Formula; Symmetry; Case; Functional; Remark; Result
bulk AlSb (F-43m) in which 3.12% of the antimony sites are occupied by carbon (impurity density 5.4×10²⁰ cm⁻³); -; periodic dopant array, charge state q = 0, cell fixed to the undoped r2SCAN+rVV10 lattice, no SOC; LAK on r2SCAN geometries; the same calculation in HSE06 missed its lab check; "optical (conductivity) effective mass of holes 0.431 m0; unscreened plasma energy ħω_p 1.31 eV"
Ru(10-10) with its terrace covered by 1.1 F per nm²; -; etch step *RuF3 + *F → RuF4(g) (the Ru is an adatom, and takes F from the terrace), 0.92 nm² surface cell; r2SCAN+rVV10; "not checked against measurements; r2SCAN+rVV10's magnetism here may be an artefact; the initial surface has a lower form; the open-shell product is less sure"; reaction energy including product desorption 5.21 eV
amorphous Ga-Zn mixed oxide with a molar Ga-to-Zn ratio of 5:1; -; "Zn atom (bonded to 4 O; to 5 O without the defect; 2.11 Å from the defect) at an O vacancy (charge +2; the missing O was bonded to 2 Ga and 1 Zn; nearest metals Zn at 2.1 Å, Ga at 2.4 Å, Ga at 2.6 Å, Ga at 2.9 Å and Ga at 3.2 Å)"; r2SCAN meta-GGA; "not checked against measurements; a learned potential made the glass; without the cell's charged background, about 0.2 eV higher per unit of positive charge; with the core hole its sign may differ"; "initial-state contribution to the Zn 1s binding energy shift from the average over Zn atoms in the defect-free film 0.56 eV; initial-state ΔBE(Zn 1s) vs. the same atom without the defect 0.62 eV"
InAl3As4; P-43m; Ge on As's site, an ordered alloy; DD-RSH-CAM; this method missed its lab check; "(0/−1) level relative to the valence band maximum 0.52 eV; (0/−1) level's depth below the conduction band minimum 1.74 eV"
a-InGaZnO (In:Ga:Zn = 2:2:1); -; "O atom (bonded to 1 In, 1 Ga and 1 Zn; to 1 In and 2 Ga without the defect; 3.69 Å from the defect) at interstitial H (charge +1; as a hydroxyl; nearest metals In at 2.7 Å, Zn at 2.9 Å, In at 3.0 Å, Zn at 3.0 Å and In at 3.0 Å)"; HSE06 on r2SCAN geometries; "such values missed their lab check; a learned potential made the glass; includes a lasting rearrangement of the glass"; ¹⁷O quadrupole coupling constant (C_Q) 5.06 MHz
carbon; Fd-3m, No. 227; La on a lattice site, 1 × 10²⁰ cm⁻³ neutral defects, each with 1 unpaired spin, at 300 K within the RTA; HSE06 (partly with r2SCAN force constants) + T-matrix and Boltzmann transport; "the same calculation in r2SCAN missed its lab check; leaves out scattering by the defect's spin or reorientation; rough, as its electronic state depends on the k-points; the force constants are rough"; "frequency below which phonons contribute 50% of κ_L 12 THz; mean free path below which phonons carry 50% of the heat 130 nm"
an O vacancy with added N near the interface of orthorhombic HfO2(100) on amorphous SiO2; -; 0.7 Å into the orthorhombic HfO2 from interface 1; TASK; "one site in one model; shallow levels aren't counted; the defect moves or rebonds away from this site; includes a wider rearrangement of the stack; a more oxidized form may be more stable; its depth differs with its charge"; "stable charge state with the Fermi level at the VBM of orthorhombic HfO2 5 e; stable charge q for E_F at the CBM of orthorhombic HfO2 -1 e"
shorted capacitor of polar (Pca21) Hf0.5Zr0.5O2 (001) on Ti-ended TiN(111) and under Mo(110); -; 8 cation planes thick, ordered alloy, rock-salt TiN and bcc Mo strained to fit the film, abrupt single-domain model, polarization counted from cubic fluorite, at the bottom electrode; r2SCAN+rVV10; "this method missed its lab check; includes any change in the interface's bonding"; "electron barrier with polarization pointing away from the electrode minus that with it pointing toward the electrode 0.64 eV; λ_eff 0.055 Å"
surface step ZrCl4* + AlCl2* → AlCl3* + ZrCl3* at the Al-terminated (110) facet of D0_23-type ZrAl3; -; -; optB88-vdW//rev-vdW-DF2; this method puts whole depositions too far uphill; reaction energy with each species adsorbed separately 0.48 eV
P substituting for Si at the Σ9 (221)[1-10] symmetric tilt grain boundary in fluorite CoSi2; -; 2.36 solute atoms per nm²; LAK + Landauer transport; "the same calculation in r2SCAN missed its lab check on pure metals' clean boundaries; may not be converged"; "impurity-induced excess boundary resistance (resistance × area) -0.13 fΩ m²; specific resistance (resistance × area) 1.93 fΩ m²; R̄ 60.8 %; Landauer G/A 0.3159 ×10¹⁵ S/m²"
gaseous Ti(NHMe)(NMe2)3; -; name: tris(dimethylamido)(methylamido)titanium; ωB97X-D3(BJ); -; "Ti Hirshfeld charge 0.51 e; HPA charge on the methylamido ligand -0.16 e; Hirshfeld partial charge on each N(CH3)2 ligand -0.12 e"
amorphous InGaZnO4 quenched at 270 K/ps; -; "In atom (neighbours O at 2.03, 2.06, 2.11 and 2.13 Å; nearest metal Zn at 3.09 Å; 7.7 Å from the defect) at an O vacancy holding one H (charge 0; as H on metal; the missing O was bonded to 1 In and 2 Ga; nearest metals Ga at 1.7 Å, Ga at 1.7 Å, Zn at 2.9 Å, In at 3.4 Å and Zn at 3.5 Å)"; LAK on r2SCAN geometries; "not checked against measurements; a learned potential made the glass; the isotropic part lacks core polarization; this form is never the stable one in HSE06"; "isotropic part of the ¹¹⁵In hyperfine tensor 85.0 MHz; principal hyperfine parameter A_ii of ¹¹⁵In (smallest in magnitude) 81.0 MHz; intermediate-magnitude principal value of the ¹¹⁵In hyperfine tensor 82.0 MHz; ¹¹⁵In hyperfine coupling tensor principal component (largest in magnitude) 91.0 MHz"
ordered Ga0.125Al0.875N; Cm, No. 8; Li substitutional on Al, ordered-alloy cell, site 2a, N coordination number 4, mean interatomic distance to these N atoms 1.90 Å; DD-RSH-CAM; -; "r_min(Li–N), charge state q = -1 1.96 Å; magnitude of the Li displacement from its lattice site for defect charge -1 0.23 Å; r_min(Li–N), charge state q = -2 2.02 Å; magnitude of the Li displacement from its lattice site for defect charge -2 0.01 Å"
RuAl(110) with a terrace F coverage of 1.0 nm⁻²; -; etch step *RuF2 + *F → RuF3(g) (the Ru is an adatom, and takes F from the terrace), 1.00 nm² surface cell; transition-state theory on rev-vdW-DF2//r2SCAN+rVV10; "not checked against measurements; a higher saddle may lie on the way; its electronic state is in doubt; r2SCAN+rVV10's magnetism here may be an artefact; the products lie above the transition state"; "decimal logarithm of the rate constant for surmounting the barrier (s⁻¹) at T = 25 °C -2.5; decimal logarithm of the rate constant for surmounting the barrier (s⁻¹) at T = 250 °C 4.0; decimal logarithm of the rate constant for surmounting the barrier (s⁻¹) at T = 600 °C 7.5"
dinickel silicide; Pnma, No. 62; In at an interstitial site; RPBE on r2SCAN geometries; "not checked against measurements; it pushes an atom of Si off its site"; E_sol(In) vs. bulk In 4.73 eV
β-Ga2O3; C2/m; Bi on Ga's site, charge +1, spin 1/2, on the Ga site with 6 O at a mean 2.00 Å, about Cs symmetry, nucleus: Ga with 4 O at 1.81 to 1.85 Å, 3.44 Å from the atom with the most spin, mean of 2 alike; PBEsol on HSE06 geometries; the isotropic part lacks core polarization; "⁶⁹Ga isotropic hyperfine coupling 31.7 MHz; ⁶⁹Ga anisotropic hyperfine parameter b (A∥ = a + 2b) 2.00 MHz"
alpha-Al2O3; R-3c; Mg on Al's site next to Zn on Al's site, charge -1, spin 1/2, about C1 symmetry, nucleus: Zn with 6 O at 1.92 to 2.13 Å, part of the defect, 2.08 Å from the atom with the most spin; PBEsol on HSE06 geometries; "HSE06, which gave the structure, may spread the hole too far; the isotropic part lacks core polarization"; "isotropic part of the zinc-67 hyperfine coupling -27.2 MHz; b(⁶⁷Zn) (hyperfine convention A∥ = a + 2b) 15.5 MHz"
methylated silica glass (SiCOH) with equal numbers of methyl groups and Si atoms (simulation cell Si22C22O33H66); -; reaction Si-O + H2S → Si-SH + H-O of one molecule with one Si-O bond, at one Si–O–Si linkage of 127°, 1.64 Å breaking bond selected for a low-energy saddle point, target Si bonded to 3 O and 1 C, leaving O to 2 Si; rev-vdW-DF2 on r2SCAN+rVV10 geometries; "barely checked against measurements; the glass is a bond-switching model; probably about 0.2 eV too low, to judge by coupled cluster on molecules"; "energy of the activated complex relative to the free gas and the bare glass 1.22 eV; activation barrier ΔE‡ referenced to the molecule's most stable precursor state at the bond 1.66 eV"
gaseous SnMe3(OSiH3); -; name: trimethyl(siloxo)tin; G0W0@ωB97X-D3(BJ)//ωB97X-D3(BJ); not checked against measurements; "vertical ionization energy from occupied level 8 (counted from the HOMO, degenerate levels as one) 15.7 eV; vertical ionization energy from occupied level 9 (counted from the HOMO, degenerate levels as one) 17.7 eV; vertical ionization energy from occupied level 10 (counted from the HOMO, degenerate levels as one) 22.3 eV; vertical ionization energy from occupied level 11 (counted from the HOMO, degenerate levels as one) 22.7 eV; vertical ionization energy from occupied level 12 (counted from the HOMO, degenerate levels as one) 29.1 eV"
tungsten monocarbide; P-6m2, No. 187; fluorine trapped by the tungsten vacancy; r2SCAN meta-GGA; not checked against measurements; "log10 of the vacancy-to-host-atom ratio at which half of the fluorine is trapped at 100 °C -47.4; log10 of the vacancy-to-host-atom ratio at which half of the fluorine is trapped at 400 °C -26.7; log10 of the vacancy-to-host-atom ratio at which half of the fluorine is trapped at 800 °C -17.2"
hexagonal lanthanum sesquioxide; -; N substitutional on O adjacent to a F substitutional on O, charge -1, spin 1/2, on the O site with 6 La at a mean 2.73 Å and the O site with 4 La at a mean 2.39 Å, about Cs symmetry, nucleus: O with 4 La at 2.32 to 2.46 Å, 2.46 Å from the atom with the most spin, mean of 2 alike; r2SCAN on HSE06 geometries; "this charge is never the stable one; the defect's images may have set the spin's place"; Voronoi atomic spin population ρ 0.057 electrons
Ti at the coincidence interface of Mo(110) with two sheets of graphene; -; most stable site, one solute atom per 1.12 nm², matched at 16:22 surface cells, rotated by 6.2°, graphene strained by -0.1% and -2.6%; r2SCAN+rVV10; an idealized interface, with no sites tried inside the graphene; "d_min(Ti-C) at the Ti solute 2.42 Å; d_min(Ti-Mo) at the Ti solute 2.78 Å; Bader charge of the titanium solute 1.19 e; magnetic moment of the Ti solute (Hirshfeld) 0.00 μ_B; V_Voronoi of the Ti solute 15.7 Å³"
H-terminated Si(110) (one H per surface Si atom); -; etch step (*Si)(*SiH)2Si• + CH3F(g) → (*Si)(*SiH)2SiF + CH3(g) (the dangling bond taking F from CH3F), 1.25 nm² surface cell; HSE06-D3(BJ)//r2SCAN+rVV10 with a CCSD(T) cluster correction; "this method missed its lab check on barriers; semilocal DFT tends to lower or remove radicals' barriers"; "activation barrier relative to the adsorbed reactants 1.13 eV; transition-state energy minus the sum of the isolated reactant energies 0.99 eV; E_a,rev (from adsorbed products) 2.09 eV; effective activation energy E_a,eff (largest rise from any state to any subsequent state, desorption included) 1.13 eV"
monoclinic ZrO2; P21/c; Ga on Zr's site next to a vacancy of O, charge -2, spin 1/2, on the O site with 3 Zr at a mean 2.09 Å, about C1 symmetry, nucleus: Ga with 2 O at 1.93 to 2.14 Å, part of the defect, 2.99 Å from the atom with the most spin; DD-PBE0 on HSE06 geometries; -; "⁶⁹Ga quadrupolar coupling constant C_Q -49.9 MHz; Voronoi atomic spin population ρ 0.059 electrons"